First-principles data

compound & space group & system & functional & softest optical mode frequency at q = 0 (negative if unstable) [1/cm] \\
\hline
ordered Zn$_{0.25}$Cd$_{0.75}$Se$_{0.5}$Te$_{0.5}$ & P3m1, trigonal & - & DFT-PBE & 25.91 \\
NbSi$_3$C$_4$ & P3m1, trigonal & - & PET-OMat-S (machine-learned potential) & 100.5 \\
ordered PtNiSi$_{0.5}$Ge$_{1.5}$ & Pm, monoclinic & - & PET-OMat-S (machine-learned potential) & 62.33 \\
ordered In$_{0.2}$Ga$_{0.8}$N & I$\bar{4}$, tetragonal & - & MACE-MPA-0 (machine-learned potential) & 143.7 \\
Ti$_2$SnBaO$_6$ & Amm2, orthorhombic & - & WC & 68.60 \\
NiO & P4$_2$/mmc, tetragonal & - & DFT (LDA) & 219.0 \\
GeBi2Se2Te2 & Imm2 & - & PET-OMAD-S (machine-learned potential) & -96.76 \\
1T-HfSe2 & P-3m1 & +1% biaxial strain in the (0001) plane & vdW-DF2 & 64.17 \\
MgAl2HfO6 & P4/mmm & - & r2SCAN+rVV10 & -219.4 \\
hcp Au & P6$_3$/mmc, hexagonal & +1.8% shear strain between [1-100] and [0001] & DFT-PBE & 33.72 \\
Mg2TiGeO6 & R3 & - & MACE-MPA-0+D3(BJ) (machine-learned potential) & 186.6 \\
PbSe & - & 2D sheet & DFT-PBE & 33.00 \\
α-Sn & Fd-3m & +1.6% uniaxial strain along [001] & GFN1-xTB (tight binding) & 212.3 \\
ordered W$_{0.5}$Mo$_{0.5}$SSe & P$\bar{6}$m2, hexagonal & - & MACE-MPA-0+D3(BJ) (machine-learned potential) & 21.37 \\
Bi$_2$MnTe$_4$ & - & 2D sheet & DFT (r2SCAN) & 24.99 \\
ordered In$_{0.5}$Al$_{0.5}$N & P3m1, trigonal & +1.5% uniaxial strain along [0001], other dimensions held & MACE-MPA-0 (machine-learned potential) & 138.5 \\